Calculations on Ta(C2H5)I4 adsorbed on Al-terminated Al3Ta(110) with rev-vdW-DF2 yield a shortest bond from adsorbate Ta to surface Al of 2.80 Å, a shortest bond from adsorbate Ta to surface Ta of 2.86 Å, a shortest bond from adsorbate C to surface Al of 2.07 Å, a shortest bond from adsorbate I to surface Al of 2.66 Å, a Ta-C bond length within the adsorbate of 2.47 Å and a Ta-H bond length within the adsorbate of 2.15 Å.